Computed values

compound & system & theory & remark & solute segregation energy with respect to the most stable solute site in bulk Ir (negative for attraction) [eV] \\
\hline
interstitial O at the asymmetric 52.2° grain boundary (3 -4 0)/(2 -11 10) (Σ75) in fcc Ir & site ranked 42 of 132 from the most stable by a learned potential, 0.9 solute atoms per nm² & PBEsol & not checked against measurements & -1.06 \\